r2SCAN meta-GGA run on Cd4As7P in P1 finished: ΔH_mix relative to CdP2 (Pna21) and CdAs2 (Pna21) = 8.553 meV atom⁻¹
HSEsol run on Cd4As3P5 in P1 (remark: doubtful: it includes the strain energy of another functional's geometry) finished: ΔH_mix relative to CdP2 (Pna21) and CdAs2 (Pna21) = 20.49 meV atom⁻¹
DFT (PBEsol) run on Cd4As5P3 in P1 finished: ΔH_mix relative to CdP2 (Pna21) and CdAs2 (Pna21) = 21.16 meV atom⁻¹